Formula  Symmetry  System  Theory  Result
TiSi2-type TiGe2  -  (100) biaxial strain, ε = -1%  PET-OMat-S (machine-learned potential)  ΔE vs. the undeformed cell 2.963 meV atom⁻¹; mean biaxial stress (tension positive) -2.954 GPa
Pb4CdSTe4  R3m  +1.2% shear strain between [11-20] and [1-100]  r2SCAN  ΔE vs. the undeformed cell 0.197 meV atom⁻¹; shear stress σs 0.179 GPa
Sn2Pt2S7Te  Cm  +1.8% shear strain between [001] and [010]  PBEsol  ΔE vs. the undeformed cell 0.487 meV atom⁻¹; shear stress σs 0.380 GPa
rock-salt PbSe  Fm-3m  under biaxial strain of +2.4% in the (110) plane, other dimensions fixed  PBEsol  ΔE vs. the undeformed cell 11.91 meV atom⁻¹; mean biaxial stress (tension positive) 2.685 GPa
InGaAl2N4  I-42m  -1.2% biaxial strain in the (001) plane  PET-OMat-S (machine-learned potential)  ΔE vs. the undeformed cell 2.564 meV atom⁻¹; mean biaxial stress (tension positive) -2.888 GPa
monoclinic Cd2Sn2P3Sb  C2  (010) biaxial strain, ε = +4.5%  PBEsol  ΔE vs. the undeformed cell 22.51 meV atom⁻¹; mean biaxial stress (tension positive) 2.846 GPa
monoclinic Li2CdSiSe2STe  Cm  (001) biaxial strain, ε = +0.8%  PBEsol  ΔE vs. the undeformed cell 0.511 meV atom⁻¹; mean biaxial stress (tension positive) 0.424 GPa
wurtzite BP  P63mc  +1.6% uniaxial strain along [0001]  PBEsol  ΔE vs. the undeformed cell 4.045 meV atom⁻¹; tension-positive uniaxial stress 7.059 GPa
trigonal CsPbInCl6  P312  uniaxial [11-20] strain of -2.4%, laterally clamped  PBEsol  ΔE vs. the undeformed cell 1.560 meV atom⁻¹; tension-positive uniaxial stress -0.580 GPa
trigonal Hf2Sn3S10  P-3m1  sheared by +3.6% between the [11-20] and [0001] axes  rVV10  ΔE vs. the undeformed cell 0.878 meV atom⁻¹; shear stress σs 0.334 GPa
Mg3CdO4  Pmmm  +1.5% uniaxial strain along [100], other dimensions held  vdW-DF3-opt1  ΔE vs. the undeformed cell 1.877 meV atom⁻¹; tension-positive uniaxial stress 4.105 GPa
In4As2NP  Cm  +1% uniaxial strain along [001]  PBEsol  ΔE vs. the undeformed cell 0.519 meV atom⁻¹; tension-positive uniaxial stress 0.709 GPa